crystal; space group; method; result
Ni2ZnGe; Fm-3m; DFT-r2SCAN; "density 8.99 g/cm³; energy above competing phases 48 meV/atom; cohesive energy 3.87 eV/atom; states at Fermi level 0.44 per eV per atom"
PtUO4; C2/m; r²SCAN+D4; formation energy -2.27 eV/atom
MgMn₂F₆; R3, no. 146; r²SCAN+U; formation energy -3.18 eV/atom
KBF4; I41/amd; r²SCAN+rVV10; "lowest optical vibration at Γ 28 cm⁻¹; highest vibration at Γ, with the longitudinal shift 1176 cm⁻¹"
Cs₂HF; P4/mmm, no. 123; r²SCAN+rVV10; magnetic moment 0.00 μB/atom
Ba3Pd; P-3m1; DFT-r2SCAN; "density 4.17 g/cm³; cohesive energy 2.87 eV/atom"
Sc16O21; P-1; DFT-r2SCAN; "density 3.67 g/cm³; energy above competing phases 47 meV/atom"
CsHIF₇; P1̄, no. 2; DFT-HSE06; computed least direct gap 6.44 eV
RbBiF₄; P2₁, no. 4; HSE06 with spin-orbit coupling; "Rashba coefficient of the valence edge in HSE06 0.10 eV Å; overall share of the conduction edge's spins on one axis in HSE06 99 %; excess of the least direct gap over the band gap with spin-orbit coupling in HSE06 0.04 eV; overall share of the valence edge's spins on one axis in HSE06 58 %; valley splitting of the valence edge in HSE06 0.000 meV"
K₂AgCl₃; Imm2, no. 44; r²SCAN+rVV10; computed band gap 3.28 eV
KBi; P2₁/c, no. 14; r²SCAN+rVV10; magnetic moment 0.00 μB/atom
PaIr₃; Pm3̄m, no. 221; DFT-r2SCAN; "phonon-limited resistivity at 300 K along the best direction in r2SCAN 6.17 μΩ cm; ratio of the highest to the lowest resistivity by direction in r2SCAN 1; phonon-limited resistivity at 77 K by Ziman's formula in r2SCAN 1.08 μΩ cm; rise of the phonon-limited resistivity with temperature at 300 K in r2SCAN 0.35 % per K; Drude lifetime of the electrons at 300 K in r2SCAN 23.5 fs; plasma energy in r2SCAN 5.81 eV"